DFT results

With DFT-PBEsol, we obtain for La₃YO₆ in Cm a conduction-band effective mass of 1.19 m_0.